compound & space group & method & calculated onset energy in excess of the band gap E$_{g}$ [eV] & photon energy at which the direct absorption coefficient reaches 10 μm⁻¹ [eV] & α at 589 nm (direct transitions only) [per μm] & ideal solar cell efficiency for a 0.5 μm thick absorber with direct absorption only [%] \\
\hline
Sc3MoN4 & P2/c & r2SCAN shifted to the HSE06 gap & 0.44 & 1.77 & 62 & 20.3 \\
SrV$_{10}$O$_{15}$ & Cmce, orthorhombic & r2SCAN+U shifted to the HSE06 gap & 0.03 & 2.02 & 21 & 25.7 \\
NiMn(PO$_{4}$)$_{2}$ & R3, rhombohedral & r2SCAN+U shifted to the HSE06 gap & 0.17 & 2.84 & 0.00 & 11.9 \\
InRhO$_{3}$ perovskite & - & r2SCAN shifted to the HSE06 gap & 0.28 & 3.00 & 0.00 & 10.9 \\
Rb2Na2CmO4 & C2/m & r2SCAN shifted to the HSE06 gap & 0.04 & 2.94 & 0.73 & 22.9 \\
Cs$_{2}$Li$_{4}$BiAs & Pmm2, orthorhombic & r2SCAN shifted to the HSE06 gap + spin-orbit coupling & 0.60 & 2.23 & 8.2 & 18.8 \\
ZnGa$_{2}$TeSe$_{3}$ & P1, triclinic & r2SCAN+rVV10 shifted to the HSE06 gap & 0.17 & 3.08 & 0.00 & 15.0 \\
Ba$_{2}$Cu$_{2}$Cm$_{2}$Ti$_{2}$O$_{11}$ & P4/mmm, tetragonal & r2SCAN shifted to the HSE06 gap & 0.28 & 3.17 & 0.00 & 6.3 \\
Cs$_{3}$CrF$_{7}$ & Pbam, orthorhombic & r2SCAN+U shifted to the HSE06 gap & 2.20 & 4.90 & 0.00 & 2.0 \\
In$_{2}$GeTe & I$\bar{4}$2d, tetragonal & r2SCAN+rVV10 shifted to the HSE06 gap & 0.11 & 1.82 & 34 & 13.4 \\
Cu$_{2}$CdSiTe$_{2}$Se$_{2}$ & Fmm2, orthorhombic & r2SCAN+rVV10 shifted to the HSE06 gap & 0.13 & 2.38 & 7.3 & 29.6 \\
Na2Pu2O7 & C2/m & r2SCAN shifted to the HSE06 gap & 0.01 & 1.89 & 13 & 25.2 \\
Ac$_{2}$MgMnS$_{5}$ & Cmc2$_{1}$, orthorhombic & r2SCAN shifted to the HSE06 gap & 0.97 & 3.80 & 0.00 & 4.4 \\
La$_{2}$AlCrS$_{6}$ & P2$_{1}$/c, monoclinic & r2SCAN shifted to the HSE06 gap & 0.29 & 2.58 & 1.9 & 18.8 \\
RbKZn2As2 & P-3m1 & r2SCAN+rVV10 shifted to the HSE06 gap & 0.02 & 1.90 & 12 & 32.0 \\
NbOI$_{2}$ (niobium oxide diiodide) & C2, monoclinic & r2SCAN+rVV10 shifted to the HSE06 gap & 0.25 & 2.85 & 3.1 & 20.4 \\